Computed values

We ran r²SCAN on HfTa2Si2N6 in R-3m and found that its bulk elastic modulus is 124 GPa.
When Zn<sub>6</sub>Mn<sub>2</sub>As<sub>2</sub>Te<sub>5</sub> in P4<sub>2</sub>/nmc is calculated with r²SCAN+rVV10, the bulk elastic modulus is 56 GPa.
We ran r²SCAN+rVV10 on Mg<sub>2</sub>Fe<sub>5</sub>Cu<sub>2</sub>CdAl<sub>6</sub> in P4/mmm and found that its bulk elastic modulus is 90 GPa.
We ran r²SCAN+rVV10 on Li<sub>3</sub>MnBiTe in R-3m and found that its bulk elastic modulus is 32 GPa.
We ran r²SCAN on Th4CoPd14In in C2/m and found that its bulk elastic modulus is 145 GPa.
We ran r²SCAN on CrOsO<sub>4</sub> in Pnc2 and found that its bulk elastic modulus is 234 GPa.
We ran r²SCAN+rVV10 on K<sub>4</sub>Ag<sub>18</sub>Te<sub>11</sub> in Fm-3m and found that its bulk elastic modulus is 43 GPa.
We ran r²SCAN on Sc<sub>16</sub>RhGa<sub>6</sub>Al<sub>9</sub> in Fm-3m and found that its bulk elastic modulus is 85 GPa.
We ran PBEsol on Nb3CrZn2C in Fd-3m and found that its bulk elastic modulus is 183 GPa.
When MgVSiO<sub>4</sub> in P4<sub>1</sub>22 is calculated with r²SCAN, the bulk elastic modulus is 197 GPa.
We ran r²SCAN on Ta<sub>2</sub>W<sub>3</sub>Mo<sub>2</sub> in R-3m and found that its bulk elastic modulus is 274 GPa.
When ZnFeOCl<sub>3</sub> in P2<sub>1</sub> is calculated with r²SCAN+U+rVV10, the bulk elastic modulus is 14 GPa.